First-principles data

| formula | space group | case | functional | result |
|---|---|---|---|---|
| Cs2AlH3 | Cmcm | - | HSEsol | average volume per atom 26.2 A^3/atom |
| Ba2NiO6Ta | No. 166 | compare: mixture | DFT-PBE | PBE band gap 0.73 eV |
| Na4LiTe3 | I4/mcm | - | DFT-HSE06 | calculated bandgap energy 0.00 eV |
| FeNa4Ni3O8 | No. 12 | - | DFT-r2SCAN | average volume per atom 10.0 A^3/atom |
| C2CuS2 | No. 191 | - | r²SCAN+rVV10 | net magnetic moment μ 0.00 Bohr magnetons per atom |
| Ag2BiSe4Y | No. 166 | - | r²SCAN+rVV10 | mass per unit volume 7.16 g/cm³; energy relative to competing phases 18 meV/atom; cohesive energy 3.87 eV per atom |
| Rb3(OH)3·2H2O | No. 6 | - | DFT-HSE06 | calculated smallest direct gap 5.58 eV |
| PrCoGe | I41md | - | DFT-PBE | mass per unit volume 7.33 g/cm³; energy relative to competing phases 64 meV/atom; total DOS at the Fermi energy 0.75 per eV per atom |
| La2GaGe2 | Immm | - | DFT-r2SCAN | maximum local magnetic moment 0.06 μB; μ0M 0.03 T; modulus of the electron spin polarization P(EF) 20 %; energy of the lowest non-ferromagnetic order relative to the ferromagnetic state 1 meV per magnetic atom |
| ClH3I4P2 | No. 1 | - | r²SCAN+D4 | net magnetic moment μ 0.00 Bohr magnetons per atom |
| Li2Mn2OS2 | No. 139 | - | r²SCAN+rVV10 | average volume per atom 14.9 A^3/atom |
| AsF5MnSr3 | No. 129 | - | r²SCAN+U | maximum local magnetic moment 4.21 μB; μ0M 0.00 T; energy of the lowest non-ferromagnetic order relative to the ferromagnetic state -350.2 meV per magnetic atom |